Calculated properties

formula  method  remark  result
Nb (110)/tetragonal zirconia-structured HfO<sub>2</sub> (101) interface  r²SCAN+rVV10 with HSE06 band edges  -  electron Schottky barrier 1.88 eV
Pnma TiSi (210)/P-3m1 BaMg<sub>2</sub>Bi<sub>2</sub> (10-11) Schottky contact  r²SCAN+rVV10 with HSE06 band edges  this method failed a lab check: a barrier's change between two metals on one substrate  electron Schottky barrier 0.719 eV
I4/mcm Nb<sub>5</sub>Ge<sub>3</sub> (101)/Fm-3m K<sub>2</sub>Te (111) Schottky contact  r²SCAN+rVV10 with HSE06 band edges  this method failed a lab check: a barrier's change between two metals on one substrate  electron Schottky barrier 0.319 eV; hole Schottky barrier 2.46 eV
Cmcm Zr<sub>3</sub>AlN (001)/Imma Zn<sub>2</sub>SnO<sub>4</sub> (010) [spinel (110)] Schottky contact  r²SCAN+rVV10 with HSE06 band edges  this method failed a lab check: a barrier's change between two metals on one substrate  electron Schottky barrier -0.115 eV; hole Schottky barrier 2.93 eV
C2/m TaAs<sub>2</sub> (100)/C2/c Ta<sub>2</sub>O<sub>5</sub> (110) Schottky contact, fit 2  r²SCAN+rVV10 with HSE06 band edges  this method failed a lab check: a barrier's change between two metals on one substrate  electron Schottky barrier 1.62 eV; hole Schottky barrier 3.07 eV
P4<sub>1</sub>32 Mo<sub>3</sub>Al<sub>2</sub>C (110)/Pm-3m Ca<sub>3</sub>SnO (110) Schottky contact  r²SCAN+rVV10 with HSE06 band edges  this method failed a lab check: a barrier's change between two metals on one substrate  electron Schottky barrier 0.669 eV; hole Schottky barrier -0.428 eV
Bi (01-12)/single-layer WSe<sub>2</sub>  r²SCAN+rVV10 with HSE06 band edges  this method failed a lab check: a barrier's change between two contacts, against spectra  electron Schottky barrier 0.694 eV; hole Schottky barrier 1.05 eV
monolayer ZrNCl on Pd(111)  r²SCAN+rVV10 with HSE06 band edges  this method failed a lab check: a barrier's change between two contacts, against spectra  electron Schottky barrier 0.207 eV; hole Schottky barrier 2.67 eV
Fm-3m Al (100)/Pnnm PtO<sub>2</sub> (110) Schottky contact  r²SCAN+rVV10 with HSE06 band edges  this method failed a lab check: a barrier's change between two metals on one substrate  electron Schottky barrier 1.04 eV; hole Schottky barrier 1.07 eV
P6<sub>3</sub>/mmc Mg (0001)/Ia-3 Gd<sub>2</sub>O<sub>3</sub> (110) Schottky contact  r²SCAN+rVV10 with HSE06 band edges  this method failed a lab check: a barrier's change between two metals on one substrate; 4f levels left out  electron Schottky barrier 0.983 eV; hole Schottky barrier 4.41 eV
Fm-3m Ag (100)/P-3m1 Pr<sub>2</sub>O<sub>2</sub>Se (01-11) Schottky contact  r²SCAN+rVV10 with HSE06 band edges  this method failed a lab check: a barrier's change between two metals on one substrate; 4f levels left out  electron Schottky barrier 1.10 eV; hole Schottky barrier 1.90 eV
P6<sub>3</sub>/mmc Cd (0001)/Fm-3m MgO (100) Schottky contact  r²SCAN+rVV10 with HSE06 band edges  this method failed a lab check: a barrier's change between two metals on one substrate  electron Schottky barrier 3.51 eV; hole Schottky barrier 3.18 eV
P6<sub>3</sub>/mmc Mg (0001)/Fd-3m Ge (111) Schottky contact  r²SCAN+rVV10 with HSE06 band edges  this method failed a lab check: a barrier's change between two metals on one substrate  electron Schottky barrier 0.493 eV; hole Schottky barrier 0.178 eV
Si (111) with a Hf<sub>3</sub>Si<sub>2</sub> overlayer  r²SCAN with HSE06 band edges  -  electron Schottky barrier 0.406 eV; hole Schottky barrier 0.713 eV
P-6m2 WC (10-10)/P4<sub>2</sub>/mnm TiO<sub>2</sub> (100) Schottky contact  r²SCAN+rVV10 with HSE06 band edges  this method failed a lab check: a barrier's change between two metals on one substrate  electron Schottky barrier 1.04 eV; hole Schottky barrier 2.34 eV
I4/mcm Ni2B(110) on R-3c Al2O3(0001)  r²SCAN+rVV10 with HSE06 band edges  this method failed a lab check: a barrier's change between two metals on one substrate  electron Schottky barrier 4.85 eV; hole Schottky barrier 3.35 eV